formula; method; remark; result
V2O5 (001) with a hexagonal CdS (10-10) overlayer; r2SCAN+rVV10; -; "interface separation energy 0.273 J/m^2; shortest film–substrate distance 2.32 Å; interfacial dipole shift -1.09 eV"
YCuO2 (11-20) with a ScAl3 (110) overlayer; r2SCAN+rVV10; this method failed a lab check: work of separation; interface separation energy 1.42 J/m^2
CsHgF3 (100) with a ScN (100) overlayer; r2SCAN+rVV10; -; "interface separation energy 2.09 J/m^2; shortest film–substrate distance 2.22 Å; interfacial dipole shift -0.569 eV"
NdAlO3 (10-14) with a Nb (110) overlayer; r2SCAN+rVV10; this method failed a lab check: work of separation; interface separation energy 2.01 J/m^2